Calculated properties

MoVZr (031) surface (Imma) by DFT-r2SCAN → WF 3.59 eV
Bi4Hg3Sb2 (011) surface (P-1) by r2SCAN+rVV10 → WF 4.22 eV
Pd4MgH4 (310) surface (I4/m) by DFT-r2SCAN → WF 4.47 eV
MnTaP (210) surface (Pnma) by DFT-r2SCAN → WF 4.32 eV
Co4Fe5Ge (110) surface (C2/m) by DFT-r2SCAN → WF 4.46 eV
GaFe4Mn (-221) surface (P-1) by DFT-r2SCAN → WF 4.59 eV
tetragonal trinickel phosphide (110) surface, without spin polarization by DFT-r2SCAN → WF 4.82 eV
Ca5Sb3 (0001) surface (P63/mcm) by DFT-PBEsol → WF 2.38 eV